First-principles data

Calculations on TiHfS$_2$Se$_2$ (P2/m, #10) with r2SCAN+D3(BJ) yield a lattice constant a of 5.976 Å, a lattice constant b of 3.584 Å, a lattice constant c of 6.206 Å, a density of 5.603 g/cm³, a mean distance to the nearest neighbour of 2.498 Å and a mean distance from Ti to its 6 nearest neighbours of 2.524 Å.
Calculations on P substituting for Si in La4SiAs2Se (P2/m) (25% P) with r2SCAN yield a lattice constant a of 7.568 Å, a lattice constant b of 4.373 Å, a lattice constant c of 7.577 Å, a mean distance from the doped site to its 6 nearest neighbours of 3.064 Å and a change in volume per atom of -0.565 %.
Calculations on a thin (111)-oriented layer of Ni$_6$Pd$_2$N (around 8 Å in thickness, indices relative to the ordered structure's axes) with PBEsol yield a lattice constant a of 5.169 Å, a mean distance to the nearest neighbour of 2.012 Å and a height between the outermost atoms of 6.497 Å.
Calculations on Ag substituting for Mg in MgYAu2 (P63/mmc) (1 in 8) with r2SCAN yield a lattice constant a of 4.641 Å, a lattice constant c of 9.016 Å, a mean distance from the doped site to its 6 nearest neighbours of 2.842 Å and a change in volume per atom of -0.048 %.
With r2SCAN, we obtain for vanadium replacing Ti in Zn$_3$Ti$_3$N (Fd$\bar{3}$m, #227) (substitution level 1/12) a lattice constant a of 11.37 Å, a mean distance from the doped site to its 2 nearest neighbours of 2.048 Å and a change in volume per atom of -0.761 %.
With r2SCAN, we obtain for P replacing Te in HgAg$_2$GeS$_3$Te (Cm, #8) (substitution level 1/4) a lattice constant a of 8.278 Å, a lattice constant b of 7.971 Å, a lattice constant c of 7.184 Å, a mean distance from the doped site to its 4 nearest neighbours of 2.419 Å and a change in volume per atom of -2.257 %.
With r2SCAN, we obtain for Sn$_2$Pb$_3$S$_2$Se$_3$ (R3m, #160) a lattice constant a of 4.267 Å and a lattice constant c of 52.26 Å.
Calculations on Au replacing Ag (site 1 of 2) in Ag$_3$PSe$_4$ (Pmn2$_1$, #31) (16.7% Au doping) with r2SCAN yield a lattice constant a of 7.917 Å, a lattice constant b of 7.350 Å, a lattice constant c of 6.680 Å, a mean distance from the doped site to its 6 nearest neighbours of 2.804 Å and a change in volume per atom of -0.374 %.
With r2SCAN, we obtain for Mn3Al8CdSi (Cm) (far pair) a lattice constant a of 12.94 Å, a lattice constant b of 7.626 Å, a lattice constant c of 7.774 Å and a shortest distance between the two Cd atoms of 4.308 Å.
Calculations on BaLaS2F (P4/nmm) with r2SCAN yield a lattice constant a of 4.231 Å, a lattice constant c of 14.61 Å, a density of 4.561 g/cm³, a mean distance to the nearest neighbour of 2.695 Å and a shortest distance between two atoms of 2.597 Å.
With r2SCAN, we obtain for Cu$_4$RuY$_5$ (P4/mmm, #123) a lattice constant a of 3.450 Å, a lattice constant c of 17.25 Å, a density of 6.469 g/cm³, a mean distance to the nearest neighbour of 2.975 Å and a shortest distance between two atoms of 2.943 Å.
Calculations on Zr2TiSnS8 (P2/m) with r2SCAN+D3(BJ) yield a lattice constant a of 6.302 Å, a lattice constant b of 3.603 Å and a lattice constant c of 11.62 Å.